According to SCAN, a neutral Ga antisite on the Al site in trigonal Al2InGa3N3P3 in P31m (36-atom cell) has a computed gap between filled and empty levels of 0.000 eV.

According to DFT-PBEsol, a neutral I-site vacancy in rhombohedral Li4NI in R-3m (24-atom cell) has a computed gap between filled and empty levels of 0.000 eV.

According to HSE06+D3(BJ), N substituting for O (next to 1 Ge and 2 Si) in GeSiO4 in Cmmm (1 in 16) has a computed gap between filled and empty levels of 2.986 eV.

According to DFT-PBEsol, an In dopant on a Ge site (site 5 of 5) in triclinic Ge5Si7 in P1 (1 in 10) has a computed gap between filled and empty levels of 0.000 eV.